DFT results

Compound, Space group, Method, Remark, Formation energy [eV/atom]
tetragonal Zr3Ir, #121, GGA-PBEsol, -, -0.53
tetragonal TiSiC2, #115, LDA, doubtful: it includes the strain energy of another functional's geometry, -0.04